First-principles data

[HSE06-D3(BJ)//r2SCAN+rVV10] α-cristobalite SiO₂(101) with a single-silanol density of 4.9 nm⁻², reaction O-H* + SiMe(OMe)3 + MeNH2 → O-SiMe(OMe)2* + MeOH + MeNH2 (first ligand exchange), 1.63 nm² supercell (remark: not checked against measurements): co-adsorption energy of both molecules before reaction, negative if bound = -1.90 eV, ΔE from infinitely separated reactants to infinitely separated products = -0.67 eV, energy of reaction ΔE_r at the most favourable site studied (reactants and products both separated) = -0.94 eV, energy of reaction with all products still adsorbed, relative to the isolated reactants = -1.74 eV, desorption energy of both products into the gas phase = 1.07 eV
[HSE06-D3(BJ)//r2SCAN+rVV10] β-Si₃N₄ (0001) slab, Si-H coverage 6.0 nm⁻² and NH coverage 6.0 nm⁻², etch step (*N)2(*NH)SiH + HF(g) + NH3(g) → (*N)2(*NH)SiF + H2(g) + NH3(g) (HF replacing H, with NH3 as the proton's relay), 1.50 nm² surface cell (remark: not checked against measurements): co-adsorption energy of the two reactant molecules (negative if bound) = -1.11 eV, relative energy of the separated products (separated reactants = 0) = -1.42 eV, reaction energy ΔE_r (free reactants to adsorbed products, desorption excluded) = -1.80 eV, E(both gaseous products desorbed) − E(both adsorbed) = 0.39 eV
[RPBE//r2SCAN+rVV10] Ge(100)-(2×1), with one H on each dimer atom, etch step (*Ge)2(*GeH)GeH + H2O(g) + H2O(g) → (*Ge)2GeH(OH) + *GeH2 + H2O(g) (H2O breaking the Ge-Ge dimer bond, with a second H2O as the proton's relay), 1.28 nm² cell (remark: not checked against measurements): co-adsorption energy of the two reactant molecules (negative if bound) = 0.08 eV